Computed values

* hexagonal Sn2GeN (P6_3/mmc, no. 194): v2-sregTM calculated energy band gap 0.0 eV
* Ba6Pt5O15 (R32), on the lattice of Ba6Ni5O15: DFT-r2SCAN (remark: doubtful: a missing or small moment may come from starting with too little spin, or none) calculated energy band gap 0.0 eV
* monoclinic ordered Hg0.5Mg0.5S0.75Te0.25 (Cm, no. 8): vdW-DF3-opt1 (remark: doubtful: the gap is so narrow that the bands may be crossed or inverted) calculated energy band gap 0.1 eV
* tetragonal CdInGaGeN4 (I-4, no. 82), -3% uniaxial strain along [100]: DFT-HSE06 calculated energy band gap 1.9 eV
* trigonal Pt2Al3 (P-3m1, no. 164), +2% uniaxial strain along [11-20], other dimensions held: DFT-HSE06 calculated energy band gap 0.0 eV
* cubic NbCo2Ge (Fm-3m, no. 225): DFT-HSE06 calculated energy band gap 0.0 eV
* Hf5TaAg2 (P-4m2), -2.4% uniaxial strain along [001]: DFT-HSE06 calculated energy band gap 0.0 eV
* OsS2Br12 (C2/m): rMS-RPBEl calculated energy band gap 0.3 eV